Relaxed structures from a DFT study of Al(CH3CH(CH2)CH3)3 adsorbed on Al-terminated θ-CuAl2(001) precovered with 7.1 Cl per nm²

They can include metastable forms and reference structures, such as a clean host or a free molecule. Learned potentials proposed many of the starting structures, and made any amorphous part.

A slab (Al80Cl13Cu30), relaxed in rev-vdW-DF2 with the first 60 atoms held:
123
Lattice="13.5152 0 0 0 13.5152 0 0 0 22.5" pbc="T T F"
Al 2.275 0.068 6
Al 5.474 0.428 6
Al 13.447 2.275 6
Al 3.131 2.635 6
Al 7.681 2.771 6
Al 10.88 3.131 6
Al 5.338 4.978 6
Al 8.537 5.338 6
Al 13.087 5.474 6
Al 2.771 5.834 6
Al 10.744 7.681 6
Al 0.428 8.041 6
Al 4.978 8.177 6
Al 8.177 8.537 6
Al 2.635 10.384 6
Al 5.834 10.744 6
Al 10.384 10.88 6
Al 0.068 11.24 6
Al 8.041 13.087 6
Al 11.24 13.447 6
Cu 0 0 7.218
Cu 9.461 1.352 7.218
Cu 5.406 2.703 7.218
Cu 1.352 4.055 7.218
Cu 10.812 5.406 7.218
Cu 6.758 6.758 7.218
Cu 2.703 8.109 7.218
Cu 12.164 9.461 7.218
Cu 8.109 10.812 7.218
Cu 4.055 12.164 7.218
Al 3.987 0.924 8.435
Al 7.186 1.284 8.435
Al 11.736 1.419 8.435
Al 1.419 1.779 8.435
Al 9.393 3.627 8.435
Al 12.591 3.987 8.435
Al 3.627 4.122 8.435
Al 6.826 4.482 8.435
Al 1.284 6.33 8.435
Al 4.482 6.69 8.435
Al 9.033 6.826 8.435
Al 12.232 7.186 8.435
Al 6.69 9.033 8.435
Al 9.889 9.393 8.435
Al 0.924 9.529 8.435
Al 4.122 9.889 8.435
Al 12.096 11.736 8.435
Al 1.779 12.096 8.435
Al 6.33 12.232 8.435
Al 9.529 12.591 8.435
Cu 0 0 9.653
Cu 9.461 1.352 9.653
Cu 5.406 2.703 9.653
Cu 1.352 4.055 9.653
Cu 10.812 5.406 9.653
Cu 6.758 6.758 9.653
Cu 2.703 8.109 9.653
Cu 12.164 9.461 9.653
Cu 8.109 10.812 9.653
Cu 4.055 12.164 9.653
Al 2.304 0.127 10.712
Al 10.976 3.091 10.733
Al 2.911 5.781 10.678
Al 8.195 8.535 10.74
Al 13.113 5.549 10.755
Al 0.383 8.009 10.81
Al 2.582 10.424 10.801
Al 10.409 10.883 10.832
Al 8.025 13.122 10.845
Al 11.255 13.421 10.834
Al 5.457 0.43 10.871
Al 13.477 2.252 10.888
Al 3.177 2.651 10.931
Al 7.659 2.769 10.877
Al 8.502 5.352 10.883
Al 10.721 7.71 10.863
Al 4.982 8.135 10.893
Al 5.863 10.693 10.86
Al 0.044 11.287 10.884
Al 5.416 4.936 10.968
Cu 2.627 8.12 12.028
Cu 8.175 10.873 12.044
Cu 0.021 0.05 12.13
Cu 9.528 1.362 12.099
Cu 1.324 4.029 12.056
Cu 10.811 5.472 12.073
Cu 4.101 12.065 12.134
Cu 12.14 9.456 12.231
Cu 5.402 2.697 12.311
Cu 6.702 6.739 12.292
Al 9.388 3.651 12.86
Al 12.549 4.007 12.891
Al 0.949 9.651 12.936
Al 1.481 6.239 12.987
Al 4.177 9.732 13.037
Al 9.039 7.042 13.143
Al 7.212 1.085 13.153
Al 1.694 1.787 13.17
Al 11.973 11.802 13.163
Al 2.001 12.63 13.227
Al 4.301 6.73 13.28
Al 7.116 9.055 13.264
Al 6.325 12.033 13.252
Al 9.397 12.658 13.279
Al 11.649 1.033 13.427
Al 3.458 4.145 13.362
Al 11.868 7.262 13.416
Al 9.911 9.698 13.407
Al 4.307 0.686 13.494
Al 6.283 4.648 13.692
Cl 8.349 3.912 14.819
Cl 0.199 6.712 14.842
Cl 1.474 10.963 14.817
Cl 12.132 2.926 14.851
Cl 4.188 8.341 15.03
Cl 6.525 10.558 15.095
Cl 8.445 0.121 15.178
Cl 2.429 3.075 15.174
Cl 10.4 6.843 15.205
Cl 12.083 13.177 15.277
Cl 10.117 10.279 15.511
Cl 4.743 0.375 15.612
Cl 5.489 5.013 15.715

A slab (Al80Cl13Cu30), relaxed in rev-vdW-DF2 with the first 60 atoms held:
123
Lattice="13.5152 0 0 0 13.5152 0 0 0 22.5" pbc="T T F"
Al 2.275 0.068 6
Al 5.474 0.428 6
Al 13.447 2.275 6
Al 3.131 2.635 6
Al 7.681 2.771 6
Al 10.88 3.131 6
Al 5.338 4.978 6
Al 8.537 5.338 6
Al 13.087 5.474 6
Al 2.771 5.834 6
Al 10.744 7.681 6
Al 0.428 8.041 6
Al 4.978 8.177 6
Al 8.177 8.537 6
Al 2.635 10.384 6
Al 5.834 10.744 6
Al 10.384 10.88 6
Al 0.068 11.24 6
Al 8.041 13.087 6
Al 11.24 13.447 6
Cu 0 0 7.218
Cu 9.461 1.352 7.218
Cu 5.406 2.703 7.218
Cu 1.352 4.055 7.218
Cu 10.812 5.406 7.218
Cu 6.758 6.758 7.218
Cu 2.703 8.109 7.218
Cu 12.164 9.461 7.218
Cu 8.109 10.812 7.218
Cu 4.055 12.164 7.218
Al 3.987 0.924 8.435
Al 7.186 1.284 8.435
Al 11.736 1.419 8.435
Al 1.419 1.779 8.435
Al 9.393 3.627 8.435
Al 12.591 3.987 8.435
Al 3.627 4.122 8.435
Al 6.826 4.482 8.435
Al 1.284 6.33 8.435
Al 4.482 6.69 8.435
Al 9.033 6.826 8.435
Al 12.232 7.186 8.435
Al 6.69 9.033 8.435
Al 9.889 9.393 8.435
Al 0.924 9.529 8.435
Al 4.122 9.889 8.435
Al 12.096 11.736 8.435
Al 1.779 12.096 8.435
Al 6.33 12.232 8.435
Al 9.529 12.591 8.435
Cu 0 0 9.653
Cu 9.461 1.352 9.653
Cu 5.406 2.703 9.653
Cu 1.352 4.055 9.653
Cu 10.812 5.406 9.653
Cu 6.758 6.758 9.653
Cu 2.703 8.109 9.653
Cu 12.164 9.461 9.653
Cu 8.109 10.812 9.653
Cu 4.055 12.164 9.653
Al 5.354 4.982 10.747
Al 2.885 5.804 10.73
Al 11.204 13.365 10.697
Al 2.268 0.141 10.785
Al 5.503 0.42 10.77
Al 13.392 2.251 10.775
Al 7.657 2.824 10.812
Al 10.913 3.089 10.773
Al 13.117 5.523 10.827
Al 10.712 7.676 10.827
Al 0.426 7.967 10.789
Al 8.178 8.545 10.81
Al 2.572 10.445 10.786
Al 8.055 13.058 10.839
Al 3.152 2.663 10.906
Al 8.517 5.367 10.854
Al 5.019 8.175 10.898
Al 5.843 10.745 10.851
Al 10.379 10.838 10.905
Al 0.041 11.236 10.878
Cu 9.431 1.363 12.096
Cu 1.355 4.042 12.123
Cu 10.843 5.367 12.094
Cu 2.772 8.134 12.101
Cu 12.199 9.376 12.126
Cu 4.012 12.26 12.093
Cu 13.464 13.46 12.087
Cu 5.366 2.692 12.156
Cu 6.785 6.821 12.196
Cu 8.137 10.803 12.181
Al 9.264 3.659 12.903
Al 12.558 3.84 12.916
Al 0.965 9.532 12.928
Al 4.211 9.935 12.936
Al 7.174 1.12 12.967
Al 1.421 1.766 12.957
Al 1.557 6.274 13.033
Al 9.171 6.896 13.147
Al 11.884 11.705 13.143
Al 11.524 0.872 13.222
Al 6.292 4.665 13.245
Al 6.309 12.085 13.24
Al 10.015 9.501 13.323
Al 1.877 12.446 13.256
Al 3.565 4.101 13.403
Al 4.487 6.768 13.398
Al 11.984 7.187 13.354
Al 9.317 12.701 13.424
Al 4.573 0.74 13.492
Al 7.345 8.864 13.536
Cl 12.038 2.547 14.813
Cl 7.947 4.074 14.809
Cl 1.369 10.766 14.846
Cl 0.284 6.726 14.859
Cl 5.174 10.647 14.889
Cl 1.725 0.669 14.958
Cl 10.562 6.791 15.195
Cl 11.026 10.423 15.193
Cl 3.07 3.772 15.488
Cl 4.275 7.393 15.466
Cl 8.576 12.971 15.472
Cl 4.96 0.706 15.621
Cl 7.66 8.667 15.666

A slab (Al80Cl13Cu30), relaxed in rev-vdW-DF2 with the first 60 atoms held:
123
Lattice="13.5152 0 0 0 13.5152 0 0 0 22.5" pbc="T T F"
Al 2.275 0.068 6
Al 5.474 0.428 6
Al 13.447 2.275 6
Al 3.131 2.635 6
Al 7.681 2.771 6
Al 10.88 3.131 6
Al 5.338 4.978 6
Al 8.537 5.338 6
Al 13.087 5.474 6
Al 2.771 5.834 6
Al 10.744 7.681 6
Al 0.428 8.041 6
Al 4.978 8.177 6
Al 8.177 8.537 6
Al 2.635 10.384 6
Al 5.834 10.744 6
Al 10.384 10.88 6
Al 0.068 11.24 6
Al 8.041 13.087 6
Al 11.24 13.447 6
Cu 0 0 7.218
Cu 9.461 1.352 7.218
Cu 5.406 2.703 7.218
Cu 1.352 4.055 7.218
Cu 10.812 5.406 7.218
Cu 6.758 6.758 7.218
Cu 2.703 8.109 7.218
Cu 12.164 9.461 7.218
Cu 8.109 10.812 7.218
Cu 4.055 12.164 7.218
Al 3.987 0.924 8.435
Al 7.186 1.284 8.435
Al 11.736 1.419 8.435
Al 1.419 1.779 8.435
Al 9.393 3.627 8.435
Al 12.591 3.987 8.435
Al 3.627 4.122 8.435
Al 6.826 4.482 8.435
Al 1.284 6.33 8.435
Al 4.482 6.69 8.435
Al 9.033 6.826 8.435
Al 12.232 7.186 8.435
Al 6.69 9.033 8.435
Al 9.889 9.393 8.435
Al 0.924 9.529 8.435
Al 4.122 9.889 8.435
Al 12.096 11.736 8.435
Al 1.779 12.096 8.435
Al 6.33 12.232 8.435
Al 9.529 12.591 8.435
Cu 0 0 9.653
Cu 9.461 1.352 9.653
Cu 5.406 2.703 9.653
Cu 1.352 4.055 9.653
Cu 10.812 5.406 9.653
Cu 6.758 6.758 9.653
Cu 2.703 8.109 9.653
Cu 12.164 9.461 9.653
Cu 8.109 10.812 9.653
Cu 4.055 12.164 9.653
Al 5.347 4.994 10.735
Al 2.874 5.811 10.719
Al 11.219 13.385 10.713
Al 2.258 0.099 10.803
Al 13.455 2.219 10.846
Al 3.136 2.654 10.837
Al 10.935 3.063 10.78
Al 13.116 5.516 10.828
Al 10.704 7.675 10.819
Al 0.424 7.96 10.784
Al 8.172 8.547 10.811
Al 2.561 10.441 10.773
Al 5.829 10.745 10.841
Al 8.017 13.08 10.842
Al 5.458 0.437 10.876
Al 7.634 2.788 10.86
Al 8.51 5.347 10.85
Al 5.018 8.18 10.901
Al 10.388 10.859 10.899
Al 0.029 11.247 10.887
Cu 9.348 1.36 12.137
Cu 5.356 2.754 12.099
Cu 1.35 4.058 12.104
Cu 10.847 5.363 12.095
Cu 2.781 8.126 12.09
Cu 12.189 9.37 12.108
Cu 3.953 12.249 12.114
Cu 6.783 6.825 12.195
Cu 8.135 10.809 12.172
Cu 0.033 13.453 12.204
Al 9.277 3.664 12.915
Al 12.567 3.835 12.924
Al 0.963 9.535 12.884
Al 1.604 1.791 13.019
Al 1.582 6.27 13.047
Al 4.171 9.955 12.977
Al 9.171 6.901 13.136
Al 11.488 0.869 13.223
Al 7.011 1.153 13.154
Al 6.283 4.673 13.244
Al 11.878 11.708 13.168
Al 6.257 12.08 13.187
Al 4.121 0.969 13.347
Al 10.011 9.506 13.302
Al 3.54 4.091 13.396
Al 4.485 6.771 13.409
Al 11.986 7.19 13.35
Al 9.216 12.729 13.448
Al 7.346 8.873 13.531
Al 1.957 12.61 13.624
Cl 12.084 2.524 14.808
Cl 7.95 4.105 14.812
Cl 1.339 10.495 14.843
Cl 0.283 6.723 14.852
Cl 5.151 10.74 14.917
Cl 5.54 1.09 15.185
Cl 10.561 6.824 15.193
Cl 11.055 10.454 15.163
Cl 3.044 3.669 15.482
Cl 4.278 7.419 15.469
Cl 8.705 13.011 15.554
Cl 2.131 13.469 15.646
Cl 7.636 8.705 15.664

A slab (Al80Cl13Cu30), relaxed in rev-vdW-DF2 with the first 60 atoms held:
123
Lattice="13.5152 0 0 0 13.5152 0 0 0 22.5" pbc="T T F"
Al 2.275 0.068 6
Al 5.474 0.428 6
Al 13.447 2.275 6
Al 3.131 2.635 6
Al 7.681 2.771 6
Al 10.88 3.131 6
Al 5.338 4.978 6
Al 8.537 5.338 6
Al 13.087 5.474 6
Al 2.771 5.834 6
Al 10.744 7.681 6
Al 0.428 8.041 6
Al 4.978 8.177 6
Al 8.177 8.537 6
Al 2.635 10.384 6
Al 5.834 10.744 6
Al 10.384 10.88 6
Al 0.068 11.24 6
Al 8.041 13.087 6
Al 11.24 13.447 6
Cu 0 0 7.218
Cu 9.461 1.352 7.218
Cu 5.406 2.703 7.218
Cu 1.352 4.055 7.218
Cu 10.812 5.406 7.218
Cu 6.758 6.758 7.218
Cu 2.703 8.109 7.218
Cu 12.164 9.461 7.218
Cu 8.109 10.812 7.218
Cu 4.055 12.164 7.218
Al 3.987 0.924 8.435
Al 7.186 1.284 8.435
Al 11.736 1.419 8.435
Al 1.419 1.779 8.435
Al 9.393 3.627 8.435
Al 12.591 3.987 8.435
Al 3.627 4.122 8.435
Al 6.826 4.482 8.435
Al 1.284 6.33 8.435
Al 4.482 6.69 8.435
Al 9.033 6.826 8.435
Al 12.232 7.186 8.435
Al 6.69 9.033 8.435
Al 9.889 9.393 8.435
Al 0.924 9.529 8.435
Al 4.122 9.889 8.435
Al 12.096 11.736 8.435
Al 1.779 12.096 8.435
Al 6.33 12.232 8.435
Al 9.529 12.591 8.435
Cu 0 0 9.653
Cu 9.461 1.352 9.653
Cu 5.406 2.703 9.653
Cu 1.352 4.055 9.653
Cu 10.812 5.406 9.653
Cu 6.758 6.758 9.653
Cu 2.703 8.109 9.653
Cu 12.164 9.461 9.653
Cu 8.109 10.812 9.653
Cu 4.055 12.164 9.653
Al 5.354 4.982 10.747
Al 2.885 5.804 10.73
Al 11.205 13.366 10.698
Al 2.269 0.14 10.785
Al 5.504 0.419 10.77
Al 13.392 2.25 10.775
Al 7.657 2.824 10.812
Al 10.913 3.088 10.772
Al 13.118 5.523 10.828
Al 10.713 7.676 10.826
Al 0.427 7.967 10.789
Al 8.179 8.545 10.81
Al 2.573 10.445 10.787
Al 8.057 13.057 10.838
Al 3.152 2.662 10.906
Al 8.517 5.367 10.854
Al 5.02 8.176 10.896
Al 5.845 10.745 10.851
Al 10.381 10.839 10.905
Al 0.042 11.236 10.879
Cu 9.431 1.363 12.097
Cu 1.356 4.041 12.122
Cu 10.844 5.367 12.093
Cu 2.773 8.134 12.101
Cu 12.201 9.376 12.125
Cu 4.014 12.259 12.093
Cu 13.465 13.46 12.088
Cu 5.367 2.693 12.155
Cu 6.786 6.821 12.196
Cu 8.139 10.803 12.182
Al 9.265 3.659 12.903
Al 12.558 3.839 12.916
Al 0.966 9.53 12.93
Al 4.215 9.934 12.937
Al 7.174 1.12 12.967
Al 1.421 1.766 12.958
Al 1.559 6.273 13.034
Al 9.173 6.896 13.146
Al 11.885 11.703 13.149
Al 11.523 0.868 13.224
Al 6.293 4.665 13.245
Al 6.308 12.085 13.24
Al 10.017 9.499 13.321
Al 1.878 12.445 13.256
Al 3.565 4.102 13.402
Al 4.489 6.769 13.398
Al 11.986 7.186 13.353
Al 9.316 12.702 13.425
Al 4.571 0.742 13.49
Al 7.349 8.864 13.537
Cl 12.039 2.548 14.813
Cl 7.947 4.072 14.809
Cl 1.37 10.766 14.846
Cl 0.286 6.727 14.859
Cl 5.178 10.653 14.89
Cl 1.728 0.669 14.958
Cl 10.563 6.788 15.196
Cl 11.034 10.417 15.194
Cl 3.07 3.773 15.488
Cl 4.279 7.396 15.465
Cl 8.58 12.968 15.476
Cl 4.964 0.711 15.619
Cl 7.66 8.668 15.667

A slab (Al81C12Cl13Cu30H27), relaxed in rev-vdW-DF2 with the first 60 atoms held:
163
Lattice="13.5152 0 0 0 13.5152 0 0 0 27.5" pbc="T T F"
Al 2.275 0.068 6
Al 5.474 0.428 6
Al 13.447 2.275 6
Al 3.131 2.635 6
Al 7.681 2.771 6
Al 10.88 3.131 6
Al 5.338 4.978 6
Al 8.537 5.338 6
Al 13.087 5.474 6
Al 2.771 5.834 6
Al 10.744 7.681 6
Al 0.428 8.041 6
Al 4.978 8.177 6
Al 8.177 8.537 6
Al 2.635 10.384 6
Al 5.834 10.744 6
Al 10.384 10.88 6
Al 0.068 11.24 6
Al 8.041 13.087 6
Al 11.24 13.447 6
Cu 0 0 7.218
Cu 9.461 1.352 7.218
Cu 5.406 2.703 7.218
Cu 1.352 4.055 7.218
Cu 10.812 5.406 7.218
Cu 6.758 6.758 7.218
Cu 2.703 8.109 7.218
Cu 12.164 9.461 7.218
Cu 8.109 10.812 7.218
Cu 4.055 12.164 7.218
Al 3.987 0.924 8.435
Al 7.186 1.284 8.435
Al 11.736 1.419 8.435
Al 1.419 1.779 8.435
Al 9.393 3.627 8.435
Al 12.591 3.987 8.435
Al 3.627 4.122 8.435
Al 6.826 4.482 8.435
Al 1.284 6.33 8.435
Al 4.482 6.69 8.435
Al 9.033 6.826 8.435
Al 12.232 7.186 8.435
Al 6.69 9.033 8.435
Al 9.889 9.393 8.435
Al 0.924 9.529 8.435
Al 4.122 9.889 8.435
Al 12.096 11.736 8.435
Al 1.779 12.096 8.435
Al 6.33 12.232 8.435
Al 9.529 12.591 8.435
Cu 0 0 9.653
Cu 9.461 1.352 9.653
Cu 5.406 2.703 9.653
Cu 1.352 4.055 9.653
Cu 10.812 5.406 9.653
Cu 6.758 6.758 9.653
Cu 2.703 8.109 9.653
Cu 12.164 9.461 9.653
Cu 8.109 10.812 9.653
Cu 4.055 12.164 9.653
Al 13.138 5.568 10.749
Al 2.858 5.807 10.705
Al 2.289 0.062 10.835
Al 13.412 2.283 10.835
Al 3.142 2.624 10.819
Al 10.675 7.685 10.759
Al 8.197 8.511 10.777
Al 2.656 10.383 10.751
Al 10.399 10.944 10.788
Al 0.175 11.203 10.761
Al 7.962 13.102 10.833
Al 11.218 13.388 10.767
Al 5.421 0.469 10.9
Al 7.665 2.747 10.906
Al 10.812 3.135 10.922
Al 5.397 4.964 10.878
Al 8.522 5.287 10.856
Al 0.465 8.094 10.928
Al 4.949 8.196 10.856
Al 5.796 10.76 10.857
Cu 1.372 4.018 12.078
Cu 10.774 5.394 12.086
Cu 12.163 9.443 12.118
Cu 8.084 10.82 12.077
Cu 0.027 13.51 12.084
Cu 9.44 1.281 12.155
Cu 5.355 2.738 12.185
Cu 6.791 6.769 12.164
Cu 2.669 8.137 12.168
Cu 4.031 12.217 12.159
Al 12.236 7.138 12.927
Al 6.568 9.069 12.916
Al 9.843 9.359 12.892
Al 11.716 1.337 12.969
Al 1.642 1.696 12.99
Al 12.644 4.094 12.985
Al 4.422 6.5 13.047
Al 12.219 11.705 12.984
Al 6.316 12.36 13.147
Al 1.692 6.148 13.193
Al 7.154 1.42 13.306
Al 6.658 4.534 13.343
Al 3.55 10.124 13.28
Al 9.213 3.529 13.351
Al 0.847 9.591 13.392
Al 1.758 12.261 13.431
Al 9.118 12.629 13.401
Al 4.147 0.895 13.457
Al 3.508 3.956 13.451
Al 8.943 6.322 13.466
Cl 12.259 2.645 14.798
Cl 13.383 6.215 14.776
Cl 9.4 8.278 14.841
Cl 5.256 9.53 14.789
Cl 10.97 12.143 14.852
Cl 7.683 12.162 15.201
Cl 8.067 2.12 15.259
Cl 9.629 5.031 15.285
Cl 6.127 5.091 15.395
Cl 4.828 0.548 15.496
Cl 0.311 9.4 15.491
Cl 1.457 12.915 15.488
Cl 2.917 3.566 15.592
H 3.921 6.744 15.85
H 2.161 6.917 16.074
C 3.125 6.846 16.618
H 0.274 4.069 16.686
H 3.237 9.012 16.704
H 5.336 2.899 17.199
H 5.525 8.02 17.282
C 3.338 8.155 17.402
H 13.256 1.734 17.451
H 1.486 2.05 17.518
Al 3.088 5.117 17.654
H 11.578 3.577 17.754
C 0.244 3.843 17.771
C 0.515 2.346 17.94
C 4.737 8.224 18.024
H 12.111 5.246 18.09
H 1.255 8.276 18.064
H 7.44 3.704 18.246
H 5.563 5.266 18.178
C 5.336 3.112 18.284
C 12.347 4.184 18.263
C 4.798 4.537 18.502
C 1.313 4.696 18.481
C 2.27 8.351 18.482
H 4.926 9.215 18.464
H 7.183 1.971 18.581
H 3.416 2.107 18.599
H 0.893 5.707 18.654
H 4.83 1.046 18.788
C 6.787 2.984 18.765
H 4.846 7.477 18.827
H 0.521 2.081 19.011
C 4.453 2.066 18.965
H 2.368 9.338 18.96
H 12.26 3.995 19.345
H 2.367 7.589 19.275
H 1.488 4.276 19.491
H 4.677 4.705 19.594
H 6.856 3.185 19.847
H 4.428 2.234 20.055

A slab (Al81C12Cl13Cu30H27), relaxed in rev-vdW-DF2 with the first 60 atoms held:
163
Lattice="13.5152 0 0 0 13.5152 0 0 0 27.5" pbc="T T F"
Al 2.275 0.068 6
Al 5.474 0.428 6
Al 13.447 2.275 6
Al 3.131 2.635 6
Al 7.681 2.771 6
Al 10.88 3.131 6
Al 5.338 4.978 6
Al 8.537 5.338 6
Al 13.087 5.474 6
Al 2.771 5.834 6
Al 10.744 7.681 6
Al 0.428 8.041 6
Al 4.978 8.177 6
Al 8.177 8.537 6
Al 2.635 10.384 6
Al 5.834 10.744 6
Al 10.384 10.88 6
Al 0.068 11.24 6
Al 8.041 13.087 6
Al 11.24 13.447 6
Cu 0 0 7.218
Cu 9.461 1.352 7.218
Cu 5.406 2.703 7.218
Cu 1.352 4.055 7.218
Cu 10.812 5.406 7.218
Cu 6.758 6.758 7.218
Cu 2.703 8.109 7.218
Cu 12.164 9.461 7.218
Cu 8.109 10.812 7.218
Cu 4.055 12.164 7.218
Al 3.987 0.924 8.435
Al 7.186 1.284 8.435
Al 11.736 1.419 8.435
Al 1.419 1.779 8.435
Al 9.393 3.627 8.435
Al 12.591 3.987 8.435
Al 3.627 4.122 8.435
Al 6.826 4.482 8.435
Al 1.284 6.33 8.435
Al 4.482 6.69 8.435
Al 9.033 6.826 8.435
Al 12.232 7.186 8.435
Al 6.69 9.033 8.435
Al 9.889 9.393 8.435
Al 0.924 9.529 8.435
Al 4.122 9.889 8.435
Al 12.096 11.736 8.435
Al 1.779 12.096 8.435
Al 6.33 12.232 8.435
Al 9.529 12.591 8.435
Cu 0 0 9.653
Cu 9.461 1.352 9.653
Cu 5.406 2.703 9.653
Cu 1.352 4.055 9.653
Cu 10.812 5.406 9.653
Cu 6.758 6.758 9.653
Cu 2.703 8.109 9.653
Cu 12.164 9.461 9.653
Cu 8.109 10.812 9.653
Cu 4.055 12.164 9.653
Al 13.448 2.263 10.735
Al 10.948 3.094 10.719
Al 5.34 4.979 10.741
Al 2.868 5.8 10.719
Al 2.244 0.132 10.795
Al 5.489 0.425 10.764
Al 7.676 2.833 10.825
Al 10.723 7.673 10.828
Al 0.42 7.928 10.797
Al 8.186 8.532 10.796
Al 2.567 10.457 10.773
Al 8.044 13.043 10.83
Al 11.207 13.403 10.808
Al 3.124 2.629 10.94
Al 8.531 5.351 10.893
Al 13.114 5.45 10.925
Al 5.031 8.19 10.903
Al 5.844 10.788 10.901
Al 10.385 10.854 10.873
Al 0.029 11.247 10.868
Cu 9.474 1.33 12.114
Cu 1.355 3.999 12.146
Cu 10.844 5.372 12.097
Cu 2.773 8.124 12.097
Cu 12.215 9.369 12.113
Cu 8.11 10.759 12.137
Cu 4.005 12.279 12.119
Cu 13.42 13.454 12.123
Cu 5.352 2.671 12.158
Cu 6.8 6.809 12.19
Al 7.192 1.124 12.907
Al 0.99 9.573 12.905
Al 4.186 9.942 12.938
Al 9.426 3.586 12.986
Al 12.44 3.78 13.083
Al 1.638 6.228 13.072
Al 11.9 11.697 13.137
Al 6.372 4.627 13.204
Al 9.197 6.908 13.151
Al 0.824 1.9 13.268
Al 12.035 7.188 13.331
Al 10.04 9.526 13.321
Al 1.888 12.597 13.316
Al 9.39 12.616 13.282
Al 11.59 1.186 13.397
Al 3.588 4.075 13.397
Al 4.513 6.744 13.385
Al 4.669 0.688 13.534
Al 7.361 8.847 13.524
Al 6.457 12.049 13.478
Cl 8.002 4.05 14.791
Cl 0.326 6.767 14.842
Cl 1.374 10.846 14.816
Cl 5.127 10.599 14.917
Cl 1.747 0.792 15.011
Cl 10.587 6.848 15.171
Cl 11.07 10.42 15.207
Cl 8.154 12.457 15.244
Cl 3.257 3.747 15.511
Cl 4.308 7.345 15.46
Cl 11.31 0.609 15.551
Cl 4.939 0.595 15.678
Cl 7.662 8.653 15.656
H 12.809 3.557 15.936
H 11.107 3.985 16.251
C 12.065 3.728 16.751
H 0.092 12.887 16.762
H 8.778 1.577 16.857
H 12.564 5.824 17.002
H 1.147 4.471 17.337
C 12.536 4.907 17.622
Al 11.828 1.944 17.66
H 7.396 3.482 17.742
H 9.123 3.918 17.654
H 0.832 1.566 17.788
H 2.38 13.169 17.759
C 8.75 1.778 17.949
C 0.195 13.011 17.858
H 1.785 11.498 17.96
H 6.661 1.127 18.101
C 8.396 3.254 18.143
H 11.649 12.318 18.144
C 13.497 0.986 18.196
C 0.439 4.681 18.153
C 1.607 12.55 18.242
H 12.873 11.041 18.297
H 10.561 5.443 18.403
H 7.853 13.343 18.365
C 7.645 0.894 18.54
C 12.664 12.102 18.508
C 10.124 1.434 18.555
H 10.194 0.336 18.673
H 0.801 5.566 18.698
H 0.473 3.826 18.849
C 11.568 5.197 18.772
H 8.388 3.507 19.217
H 0.07 1.1 19.297
H 1.755 12.633 19.331
H 11.471 4.327 19.445
H 11.922 6.046 19.376
H 7.577 1.047 19.63
H 10.158 1.822 19.595
H 12.662 12.232 19.603
